{"compound": "As7 Ga2 In6 Sb1", "space_group": "Amm2", "method": "PBEsol", "D_calc [g cm⁻³]": 5.555, "average nearest-neighbor distance [Å]": 2.560, "lattice parameter a [Å]": 8.529, "length of lattice vector b [Å]": 8.545, "unit-cell edge length c [Å]": 12.10, "average distance between As and its 4 nearest neighbours [Å]": 2.605}
{"compound": "Al2 In1 O6 Sc1", "space_group": "R3", "method": "PBEsol", "D_calc [g cm⁻³]": 5.155, "average nearest-neighbor distance [Å]": 1.923, "lattice parameter a [Å]": 5.105, "unit-cell edge length c [Å]": 13.26, "average distance between In and its 6 nearest neighbours [Å]": 2.190, "average distance between Al and its 6 nearest neighbours [Å]": 1.931}
{"compound": "Al3 As2 Ga1 P1 Sb1", "space_group": "Pm", "method": "r²SCAN", "D_calc [g cm⁻³]": 3.963, "average nearest-neighbor distance [Å]": 2.443, "lattice parameter a [Å]": 6.668, "length of lattice vector b [Å]": 4.052, "unit-cell edge length c [Å]": 7.028, "cell angle beta (conventional cell) [deg]": 90.01}
{"compound": "Br2 Cl2 Cs3 Rb1", "space_group": "I4/mmm", "method": "PBE", "D_calc [g cm⁻³]": 3.246, "average nearest-neighbor distance [Å]": 3.529, "lattice parameter a [Å]": 7.138, "unit-cell edge length c [Å]": 14.36, "average distance between Cs and its 6 nearest neighbours [Å]": 3.591, "average distance between Rb and its 6 nearest neighbours [Å]": 3.533}